A Mg–N defect pair (MgIn–NO) in cubic diindium trioxide (charge +1, spin 1/2, on the In site with 6 O at a mean 2.19 Å, about C1 symmetry, nucleus: In with 5 O at 2.12 to 2.24 Å and 1 N at 2.29 Å, 2.29 Å from the atom with the most spin) was studied in DD-PBE0 on HSE06 geometries (remark: the sign means little, as η is near 1), where its quadrupole coupling eQVzz/h of ¹¹⁵In equals 110 MHz.